Computed values

| Formula | Space group | System | Functional | Remark | Result |
|---|---|---|---|---|---|
| TiI4* + SiCl3* → TiI3* + SiCl3I* on C54-TiSi2(111) (Si termination) | - | - | harmonic transition-state theory on r2SCAN+rVV10//rev-vdW-DF2 | the same calculation in rev-vdW-DF2 missed its lab check on barriers; close to its periodic image, so may depend on the cell's size; only an estimate, as no saddle converged; further bonds break past the saddle | log10 k_fwd (s⁻¹ per site, unit coverages) at 200 °C 5.3; log10 k_fwd (s⁻¹ per site, unit coverages) at 300 °C 6.5; log10 k_fwd (s⁻¹ per site, unit coverages) at 400 °C 7.3; log10 of the reverse rate constant in s⁻¹ at 300 °C, per site at unit coverages 8.4 |
| α-quartz SiO2(0001) with 9.7 geminal silanols per nm², after replacing 3.5 OH per nm² by F | - | removal of one surface atom as SiF4(g), 1.44 nm² surface cell | RPBE//r2SCAN+rVV10 | not checked against measurements; an upper bound | removal energy of the most easily removed site found, with surface species providing any ligands 6.81 eV |
| bare Si(100), with buckled dimers (p(2×2)) | - | N atom (in C2H6N; bonded to 2 C, and to Si of the surface) of the adsorbed product of the step HfCp(NMe2)3 → Hf(C5H5)(NMe2)2* + NMe2*, coverage 0.85 per nm² | HSE06 ΔSCF on r2SCAN+rVV10 geometries | not checked against measurements; the product may have lower forms | N 1s CLS (reference: N bonded to 2 C and 1 Hf in CpHf(NMe2)3 gas) 0.14 eV |
| amorphous-phase InGaZnO4 | - | Ga atom (bonded to 4 O; to 5 O without the defect; 2.84 Å from the defect) at interstitial H (charge +1; as a hydroxyl; nearest metals Zn at 2.2 Å, Zn at 2.4 Å, In at 2.5 Å, Ga at 2.7 Å and Ga at 2.8 Å) | HSE06 on r2SCAN geometries | such values missed their lab check; a learned potential made the glass | ⁷¹Ga quadrupolar coupling constant C_Q 23.8 MHz |
| CuAl2 | #140 | hafnium replacing copper | r2SCAN meta-GGA | not checked against measurements | solution energy of Hf relative to bulk Hf and bulk Cu 2.02 eV |
| N at the symmetric Σ7 (21-30)[0001] tilt GB in hexagonal close-packed Ru | - | interstitial solute, areal density 3.28 nm⁻² | r2SCAN + Landauer transport | this method missed its lab check on pure metals' clean boundaries | solute contribution to the specific grain boundary resistance 0.124 fΩ m²; AR 0.700 fΩ m²; average electron reflection coefficient 50.6 %; area-normalized Landauer conductance 0.7230 ×10¹⁵ S/m² |
| clean Mo(110) surface | - | reaction HfCl4 → HfCl3* + Cl* at a full inhibitor layer of ethanol (bound by EtOH → C2H5O* + ½ H2; 5.9 per nm²), lateral cell area 1.54 nm², under 10 Pa of gas | transition-state theory on r2SCAN+rVV10 | not checked against measurements; a higher saddle may lie on the way; from a constrained structure, not a true saddle; includes a rearrangement of the surface; the inhibitors move aside, over an unknown barrier; the top may be a constrained point on the way into the layer; with estimated vibrations | base-10 logarithm of the per-site net rate in s⁻¹ at 150 °C, assuming no competing reactions -6.4; base-10 logarithm of the per-site net rate in s⁻¹ at 250 °C, assuming no competing reactions -5.3; base-10 logarithm of the per-site net rate in s⁻¹ at 350 °C, assuming no competing reactions -4.5 |
| wurtzite AlN with Zn on 16.7% of the cation sites and Hf on 16.7% of the cation sites | - | (0001) film at +3% biaxial strain, one quasi-random Al32Zn8Hf8N48 cell | DFT (PBEsol) | not checked against measurements | a-axis lattice constant 3.315 Å; c-axis lattice constant 4.886 Å |
| aqueous-phase [CrO(O2)2(OH)]− | - | roughly pentagonal pyramidal, singlet, ligand bound by 4 O; ligand, in any protonation state: peroxide | ωB97M-V/SMD//B3LYP-D4 with no outer waters | - | IAO-derived charge on the chromium atom 1.39 e; mean q_IAO per O2 ligand -0.75 e; q_IAO(O_oxo) -0.40 e; OH ligand charge (IAO) -0.48 e; partial charge on the most positive H atom from intrinsic atomic orbital analysis 0.388 e |
| clean W(110) surface | - | inhibitor layer of octylphosphonic acid (bound by OctPO3H2 → PC8H18O3* + ½ H2), 1.48 nm² supercell | optB88-vdW//r2SCAN+rVV10 | r2SCAN+rVV10 missed its lab check on layers' densities and losses; its electronic state is in doubt | maximum coverage before sites run out or added molecules gain over 2.0 eV less than the first 5.4 molecules per nm² |
| 3C-SiC | #216 | iron replacing silicon, BTE-RTA at 300 K, neutral defect density of 1e20 cm^-3 | PBEsol (partly with r2SCAN force constants) + T-matrix and Boltzmann transport | the same calculation in r2SCAN missed its lab check; may not be converged in the phonon mesh; from a small supercell, whose images affect the defect strongly | cut-off frequency below which phonon modes account for 50% of the lattice heat conduction 3.4 THz; phonon MFP at 50% thermal conductivity accumulation 940 nm |
| non-crystalline Ta2O5 with 4.7 surface OH groups per square nanometer | - | reaction O-[C5H13O2Si]* + MoO2Cl2 → O-MoO2Cl* + [C5H13O2Si]Cl at a full inhibitor layer of trimethoxy(propyl)silane (bound by Si(nPr)(OMe)3 + H* → SiC5H13O2* + CH4O; 1.6 per nm²), less one molecule per cell,, 1.27 nm² supercell | r2SCAN+rVV10 | not checked against measurements; one patch of a glass that a learned potential made; the slab has a lower form | reaction energy from the separated reactants to the adsorbed products -0.25 eV |